| compound | space group | case | method | result |
|---|---|---|---|---|
| BaNiRuGe2 | I-4m2, #119 | - | r²SCAN | cell length a 4.053 angstrom; unit cell dimension c 12.67 angstrom; crystal density 7.057 g cm⁻³; mean nearest-neighbour distance 2.598 angstrom; min. internuclear distance 2.387 angstrom |
| Y2O2BrI | P4mm | Te substituting for Br, 1 in 4 | LDA | net spin magnetic moment per cell 0.999 μ_B |
| TaPd3 | P6_3/mmc, #194 | (10-11) slab, 13.2 Å film | HSE | DOS near EF (about ±0.2 eV) 0.358 states/eV per atom |
| Rb4Zn2PbSn | Amm2, #38 | neutral Sn vacancy, 32-atom cell | r²SCAN | average displacement of first-nearest-neighbor atoms away from the defect site -0.210 angstrom; maximum host-atom displacement 0.458 angstrom |
| Ge2Bi2S2Te3 | R3m, #160 | - | HSE | computed widest band gap in the vicinity of the Fermi level 0.771 eV; computed highest occupied to lowest unoccupied eigenvalue gap 0.771 eV |
| TiRh2 | Cmmm, #65 | (100) slab, 7.6 Å film | r²SCAN | surface energy σ 2.57 J m-2 |
| Mn3N2 | I4/mmm | Bi substituting for Mn (5-fold site), 1 in 24 | GGA-PBEsol | substitution energy 5.02 eV |
| Nb3Ru4Al | P4/mmm | (110) surface, 8.7 Å film | HISS | workfunction 4.63 eV |